Simulation summary

Within DFT (PBEsol), K2CaZnF6 in Fm-3m is found to have a low-frequency dielectric constant of 17.